Calculated properties

r2SCAN+rVV10 predicts that KInS2 [R-3m] has a mean refractive index change per unit pressure of 1.47 10⁻³ per GPa, a maximum stress-optic constant C of 8.42 per TPa, a maximum acousto-optical figure of merit n⁶p²/(ρv³) for longitudinal sound waves of 1.69 10⁻¹⁵ s³/kg and a largest Brillouin scattering figure of merit n⁷p²/ρv of 88.0 10⁻⁹ m² s/kg. r2SCAN+rVV10 gives TlBiW$_2$O$_8$ [C2/c] a mean refractive index change per unit pressure of 8.77 10⁻³ per GPa, a maximum stress-optic constant C of 10.97 per TPa, a maximum acousto-optical figure of merit n⁶p²/(ρv³) for longitudinal sound waves of 15.71 10⁻¹⁵ s³/kg and a largest Brillouin scattering figure of merit n⁷p²/ρv of 536 10⁻⁹ m² s/kg. r2SCAN+rVV10 predicts that AlSbAs$_2$ [Pnma] has a mean refractive index change per unit pressure of 58.65 10⁻³ per GPa, a maximum stress-optic constant C of 125.76 per TPa, a maximum acousto-optical figure of merit n⁶p²/(ρv³) for longitudinal sound waves of 954.00 10⁻¹⁵ s³/kg and a largest Brillouin scattering figure of merit n⁷p²/ρv of 50704.7 10⁻⁹ m² s/kg. r2SCAN+rVV10 predicts that SrMgH$_4$ [Cmc2$_1$] has a mean refractive index change per unit pressure of 10.33 10⁻³ per GPa, a maximum stress-optic constant C of 8.06 per TPa, a maximum acousto-optical figure of merit n⁶p²/(ρv³) for longitudinal sound waves of 6.60 10⁻¹⁵ s³/kg and a largest Brillouin scattering figure of merit n⁷p²/ρv of 326.6 10⁻⁹ m² s/kg.